{"compound": "short-circuited capacitor of tetragonal P4mm PbTiO3(001) with TiN(001) electrodes", "system": "17 cation planes thick, ending in TiO2, rock-salt TiN strained to fit the film, abrupt single-domain model", "method": "spin-polarized r2SCAN+rVV10 on geometries relaxed without spin", "remark": "the same calculation in HSE06 missed its lab check; the electrode is strained by up to 8.1%; sensitive to the k-mesh; carriers spilled into the film in r2SCAN+rVV10, so barriers and fields reflect a pinned band edge, not the interface", "electron barrier (interface that the polarization points away from) [eV]": -0.01, "electron barrier (interface that the polarization points toward) [eV]": -0.41, "hole barrier (interface that the polarization points away from) [eV]": 1.95, "hole barrier (interface that the polarization points toward) [eV]": 2.35}
{"compound": "one In atom on free-standing graphene with a divacancy whose 4 rim atoms are replaced by O", "method": "rev-vdW-DF2 on r2SCAN+rVV10 geometries", "remark": "the same calculation in r2SCAN+rVV10 missed its lab check", "binding energy (at its deepest site, against the free atom, positive if bound) [eV]": 1.17, "energy relative to the free atom (at the transition state for passing through) [eV]": 1.81, "energy relative to an adatom on the pristine sheet (at its deepest site) [eV]": -0.22, "energy relative to an adatom on the pristine sheet (at the transition state for passing through) [eV]": 2.75}
{"compound": "gaseous POI2", "system": "name: diiodooxophosphorus", "method": "CCSD(T)//ωB97X-D3(BJ)", "remark": "not checked against measurements", "vertical ionization energy [eV]": 8.79, "adiabatic ionization energy [eV]": 8.15, "vertical electron affinity [eV]": 2.94, "adiabatic electron affinity [eV]": 3.78, "anion vertical detachment energy [eV]": 4.01}
{"compound": "the gas-phase dissociation ZrHF3 → ZrF3 + H", "method": "PBE0-D3(BJ)//ωB97X-D3(BJ)", "remark": "not checked against measurements", "bond dissociation energy at 0 K [eV]": 3.01}
{"compound": "SiClN(C(CH3)(NCH(CH3)2))(CH(CH3)2)* → iPr-amd* + SiCl* on the Si-terminated NiSi2(111) surface", "system": "iPr-amd: N,N'-diisopropylacetamidinate", "method": "RPBE//rev-vdW-DF2", "remark": "the barrier may be too low, as DFT didn't follow the whole path", "activation barrier from the adsorbed reactant [eV]": 0.61}
{"compound": "the reaction AlH2(acac)* → AlH2* + acac* on Cu(111)", "system": "acac: acetylacetonate", "method": "optB88-vdW//rev-vdW-DF2", "remark": "this method puts whole depositions too far uphill", "reaction energy (each species adsorbed separately) [eV]": 1.90}
{"compound": "silanol-terminated SiO2 (α-cristobalite, (101) face) with 4.9 single ≡Si–OH sites per nm²", "system": "F atom (bonded to W; accepting an H bond from O; one of 4 alike) of intact adsorbed WOF4, at a coverage of 0.61/nm²", "method": "r2SCAN ΔSCF on r2SCAN+rVV10 geometries", "remark": "its lab check passed, but had no case like this", "core-level F 1s binding energy (from the vacuum level of the adsorbate-free surface, calibrated to one measured line) [eV]": 691.93}
{"compound": "gas-phase ion-pair formation e⁻ + AlMe2(GeH3) → AlMe(GeH3)⁺ + CH3⁻ + e⁻", "method": "CCSD(T)//ωB97X-D3(BJ)", "remark": "not checked against measurements", "thermochemical threshold energy at 0 K [eV]": 9.65}